TM gives FeMn (No. 166) a DOS near E_F (about ±0.2 eV) of 1.142 states/eV per atom, a ⟨v_F⟩ of 3.819 10⁵ m/s, a spin polarization P close to the Fermi level of 12.06 % and a largest on-site spin moment of 0.900 μ_B.